Computed values

Crystal, Theory, Nearest-neighbour I_ads–Nb_surf distance [Å], Nearest-neighbour I_ads–Si_surf distance [Å], Maximum Br–Si bond distance in the adsorbate [Å], Maximum Si–I bond distance in the adsorbate [Å]
SiBr2I2 adsorbed on the Si-terminated NbSi2(10-12) surface, rev-vdW-DF2, 3.03, 3.13, 2.24, 2.55